DFT results

crystal  system  functional  remark  result
α-quartz SiO2(10-10) with 7.6 vicinal silanols per nm²  etch step (*O)2Si(OH)2 + H2O(g) + H2O(g) → (*O)Si(OH)3 + *OH + H2O(g) (H2O breaking the Si-O back bond, with a second H2O as the proton's relay; once the site has reacted with 1 H2O), 1.31 nm² cell  r²SCAN+rVV10  not checked against measurements  coadsorption energy E$_{coads}$ of both reactant molecules (negative = bound) -1.38 eV; ΔE$_{rxn}$ with reactants and products at infinite separation 0.18 eV; ΔE$_{rxn}$ (separated reactants → separated products, best site found) -0.38 eV; E(adsorbed products) − E(separated reactants) -0.37 eV
β-Si3N4(0001) with 6.0 OH and 6.0 NH per nm²  etch step (*N)2(*NH)Si(OH) + H2O(g) + H2O(g) → (*N)2Si(OH)2···*NH2 + H2O(g) (H2O adding across the Si-N back bond (to *NH), with a second H2O as the proton's relay), 1.50 nm² cell  rev-vdW-DF2//r²SCAN+rVV10  not checked against measurements; the surface is metastable, as it has a lower form  coadsorption energy E$_{coads}$ of both reactant molecules (negative = bound) -1.20 eV; ΔE$_{rxn}$ with reactants and products at infinite separation 1.02 eV; ΔE$_{rxn}$ (separated reactants → separated products, best site found) 0.91 eV; E(adsorbed products) − E(separated reactants) 0.45 eV; desorption energy of the gas-phase product 0.57 eV